Computed values

Crystal; Symmetry; Theory; Remark; Result
barium yttrium molybdenum oxide (Ba3YMo2O9); C2/m; r²SCAN+U; -; distance to the next valence band of its spin 0.00 eV
potassium lithium yttrium fluoride (KLiYF5); P2_1/c; r²SCAN; -; mean electron mass 0.68 electron masses
Y2Sc2Si2C; I4/mmm; r²SCAN; -; energy of formation -0.88 eV per atom
lithium calcium uranium bromide (LiCaUBr6); P-31c; r²SCAN+U; -; net moment 0.33 μB per atom
MgZr3Pd12 intermetallic; P4/mmm; r²SCAN; -; "interband ε2 (3 eV) 17; interband ε2 (5 eV) 8.3"
Nb2VRu3; Pmma; r²SCAN; -; "absorption of a small sphere in water (400 to 700 nm) 7.2 μm²/μm³; absorption of a small sphere in water (700 to 1350 nm) 3.1 μm²/μm³"
cesium plutonium iridium oxide (CsPuIrO6); C2/m; r²SCAN+U; -; "sizes of spin moments (with spin-orbit coupling, Ir) 0.64 μB; net spin moment (with spin-orbit coupling) 0.77 μB per formula unit"
Ta3Mo13; Amm2; r²SCAN; -; "states at the Fermi level per eV per atom of its element (Ta 5d) 0.37; states at the Fermi level per eV per atom of its element (Mo 4d) 0.41"
Er2CoSi2; C2/m; r²SCAN; -; "plasma frequency 1.69 eV; rms Fermi velocity 2.33 ×10⁵ m/s; resistivity times mean free path 43.7 ×10⁻¹⁶ Ω m²; lowest plasma frequency 1.10 eV; highest plasma frequency 2.03 eV; resistivity times mean free path along best axis 29.6 ×10⁻¹⁶ Ω m²"
Ta3Cr8In intermetallic; P3m1; r²SCAN; -; "electrons per atom (filled shells, Ta 5d) 3.9; band centre from the Fermi level (filled shells, Ta 5d) -2.28 eV; electrons per atom (filled shells, Cr 3d) 5.2; band centre from the Fermi level (filled shells, Cr 3d) -1.93 eV; electrons per atom (filled shells, In 5s) 1.0; band centre from the Fermi level (filled shells, In 5s) -7.04 eV"
Y3Ni6Ga2; Im-3m; r²SCAN; metallic, and in good metals electrons carry most of the heat; "electronic thermal conductivity by Wiedemann Franz at 300 K 7.4 W/(m K); bulk over shear modulus 1.95; longitudinal sound speed 5.08 km/s; transverse sound speed 2.81 km/s; mean sound speed 3.13 km/s; Debye temperature 371 K; minimum lattice thermal conductivity 0.95 W/(m K)"
SrAlGeH; P3m1; r²SCAN with spin–orbit coupling; -; "valence spin splitting 31 meV; valence spin splitting coefficient α 0.84 eV Å; conduction spin splitting 6 meV"
BaSb2O6; P-31m; r²SCAN; -; "electrons per atom (filled shells, Ba 5p) 6.0; band centre from the valence band top (filled shells, Ba 5p) -9.54 eV; electrons per atom (filled shells, Sb 5s) 0.7; band centre from the valence band top (filled shells, Sb 5s) -7.18 eV; electrons per atom (filled shells, Sb 5p) 1.1; band centre from the valence band top (filled shells, Sb 5p) -3.76 eV"
Rb2Co(SO4)2·6H2O; P2_1/c; r²SCAN+U shifted to the HSE06 gap; -; "onset of direct absorption at 1 per μm 6.11 eV; computed onset above band gap 0.98 eV; onset of direct absorption at 10 per μm 8.60 eV; direct absorption at 589 nm 0.00 per μm; efficiency of an ideal solar cell 0.5 μm thick by direct absorption 0.0 %"
HfZrCTe; P6_3mc; r²SCAN; -; "mean Bader charge (Hf) 1.75 e; mean Bader charge (Zr) 1.66 e; mean Bader charge (C) -2.25 e; mean Bader charge (Te) -1.16 e"
C11H18Cl2N4OZn; P-1; r²SCAN+rVV10; -; "electron mass (at 7° from a) 2.5 m_e; electron mass (at 15° from c) 12 m_e; electron mass (at 14° from the normal to the ac plane) 22 m_e"